Formula; Space group; Case; Method; Result
SrCrFeP2; I-4m2; -; PET-OMat-S (machine-learned potential); wavenumber of the lowest-lying optical phonon at the Brillouin zone centre (negative if imaginary) 112.0 cm⁻¹
ordered Sr₀.₅Ca₀.₅B₂C₂; P4/mcc, tetragonal; -; HSE; total-energy difference E − E(ordered I422) -1.071 meV atom⁻¹
ordered VMn₂Ge₀.₅Si₀.₅; P4/mmm, tetragonal; -; GGA-PBEsol; "lattice parameter a 4.064 Å; lattice parameter c 5.484 Å; crystallographic density D_x 7.742 g/cm3; mean distance to the closest neighbouring atom 2.449 Å"
NbAlMo₆; P4/mmm, tetragonal; +3% (001) biaxial strain; PET-OMat-S (machine-learned potential); average volume per atom 16.4 Å³ per atom